DFT results

TaNbWMo (I4/mmm), -1% biaxial strain in the (001) plane by MACE-MPA-0 (machine-learned potential) -> strain-induced change in total energy 5.540 meV per atom, half-trace of the in-plane stress tensor (compression negative) -5.324 GPa
MoAl (Fd3̄m) by AM05 (remark: doubtful) -> average band velocity magnitude at EF 4.569 10⁵ m/s
LiTaN₂ (I4̄2d) by PBE0-1/3 -> theoretical band-gap energy 4.28 eV
NaYW₂O₈ (I4̄), on the lattice of NaBiW2O8 by r2SCAN0 -> theoretical band-gap energy 6.61 eV
SrAs2Se2S2 (P1) by PET-OMAD-S (machine-learned potential) -> shear modulus (VRH average) 9.01 GPa, polycrystalline Young's modulus (Hill) 23.81 GPa, maximum phonon frequency at Γ (simulation cell) 357.8 cm^-1, SrAs₂S₄–SrAs₂Se₄ mixing energy (P1 endmembers as reference) -3.842 meV per atom, Poisson's ratio from the Hill-averaged bulk and shear moduli 0.322, polycrystalline longitudinal sound velocity 2.893 km/s
ordered Zr₃Sn₀.₅Si₀.₅ (Pm3̄) by DFT (LDA) -> average volume per atom 20.0 Å³ per atom
Ba₂La₂Ag₂SeS₅ (Cm) by DFT (r2SCAN) (remark: doubtful) -> hole effective mass mh* harmonically averaged over directions 0.647 m_0
AgMn₂GaSe₄ (I4̄2m) by PBEsol+SOC (remark: not the ground state) -> magnetic moment 1.25 μB per atom
ZnSiPSb (Cc), -0.75% biaxial strain in the (001) plane by HISS+SOC -> theoretical direct gap Eg,dir 1.704 eV
Hg₄SSeTe₂ (Amm2) by r2SCAN50 -> theoretical direct gap Eg,dir 2.120 eV
BaHOAt (C2/m) by HSE03 -> average volume per atom 29.5 Å³ per atom
TiPt₆Pd (P4/mmm), at 10 GPa by PET-OMAD-S (machine-learned potential) -> lowest Γ-point phonon frequency excluding acoustic modes (imaginary reported as negative) 94.91 cm^-1